PBE+D3(BJ) run on beta-HfNCl, (0001) plane strained biaxially by +2.4% finished: wavenumber of the lowest-lying optical phonon at the Brillouin zone centre (negative if imaginary) = 107.1 cm-1, mean electronic dielectric constant ε∞ = 5.098
PET-MAD-S 1.6 (machine-learned potential) run on Zn2STe (No. 156), -0.75% uniaxial deformation along [1-100] finished: atomic volume = 24 Å3/atom
DFT (PBEsol) run on Ge2SiN4 (No. 9), (010) plane strained biaxially by -1.5% finished: computed direct gap Eg,dir = 2.723 eV
DFT (PBE) run on Sn (Pm-3m) finished: D(E) averaged from about 0.2 eV below to about 0.2 eV above EF = 0.602 states/eV per atom, ⟨vF⟩ = 13.01 10⁵ m/s, G_Hill = 13.53 GPa, isotropic Young's modulus in the Voigt–Reuss–Hill (VRH) scheme = 36.96 GPa, C11 = 113.8 GPa, C12 = 12.02 GPa; vs measured: Sn (tetragonal, I41/amd): shear modulus 18.4 GPa, Young's modulus 49.9 GPa
DFT (PBE) run on Zn4MgSeTe4 (No. 44), +2.4% uniaxial deformation along [001] finished: computed band gap Eg = 1.1 eV
r2SCAN meta-GGA run on SnSi4Ge5 (I-4) finished: hole eff. mass (directional harmonic avg.) = 0.139 m0
DFT (PBE) run on HgMgC2O6 (R-3) finished: me* = 1.00 m0
WC run on MgGaAlS4, 2D form finished: computed band gap Eg = 0.0 eV
DFT (PBE) run on ZnMn2CdTe4 (No. 160), +0.8% uniaxial deformation along [11-20] finished: maximum site-projected spin moment = 4.297 Bohr magnetons, ΔE vs. the undeformed cell = 0.240 meV atom⁻¹, uniaxial tensile stress (negative in compression) = 0.305 GPa
HSE06@PBE run on sphalerite (ZnS), (001) plane strained biaxially by +2.4% finished: computed direct gap Eg,dir = 2.929 eV; vs measured: unstrained ZnS (β, F-43m): band gap 3.66 eV
DFT (PBEsol) run on Sn2CsPCl6 (No. 123) finished: density ρ = 3.337 g/cm³, average nearest-neighbor distance ⟨dNN⟩ = 2.883 Å, cell length a = 5.318 Å, c-axis lattice parameter = 10.80 Å, average Cs-site bond length (12 nearest neighbors) = 3.720 Å
rVV10 run on Hf3TaSe7Te (P3m1) finished: D(E) averaged from about 0.4 eV below to about 0.4 eV above EF = 0.289 states/eV per atom
r2SCAN meta-GGA run on CrMo2Ta3N6 (No. 156) finished: computed band gap Eg = 0.0 eV
RPBE+D3 run on ZnMg3O4 (No. 221) finished: computed direct gap Eg,dir = 3.262 eV
MACE-MPA-0 (machine-learned potential) run on SnPtMgLi (No. 216) finished: wavenumber of the lowest-lying optical phonon at the Brillouin zone centre (negative if imaginary) = 113.2 cm-1
DFT (PBE) run on Si5GeP8 (No. 6), (010) plane strained biaxially by -1.5% finished: atomic volume = 20 Å3/atom